First-principles data

formula, space group, system, method, remark, result
intermetallic Sc4NbCo5, P4/mmm, -, HSE06 hybrid DFT, doubtful: it includes the strain energy of another functional's geometry, E_form -0.4 eV/atom
InGaAl3P5, R3m, "(11-20) surface, 3.9 Å film", PET-OMat-S (machine-learned potential), -, specific surface energy 0.6 J/m²
Ti6O (titanium oxide), Cmmm, "(100) slab, 8.8 Å film", PET-MAD-S 1.6 (machine-learned potential), -, specific surface energy 2.2 J/m²
intermetallic VMoMn4, F-43m, "Co dopant on a Mn site (Co_Mn), 1 in 16", AM05, -, N(E) within ~0.4 eV of EF 1.420 states/eV per atom